* Ta₂La₂BaN₆ (space group I4/mmm): mBJ calculated Eg^dir − Eg (mBJ) 0.00 eV